Computed values

Compound; Case; Theory; Saddle-point distance R(Zr···N) of the bond formed in the reaction [angstrom]; Saddle-point distance R(N···Si) of the bond formed in the reaction [angstrom]; Saddle-point distance R(Zr···N) of the bond broken in the reaction [angstrom]
bare β-Si3N4(0001); reaction ZrCp(NMe2)3 → Zr(C5H5)(NMe2)2* + NMe2* (dissociative adsorption), A_cell = 1.50 nm²; r2SCAN+rVV10; 2.28; 1.78; 3.34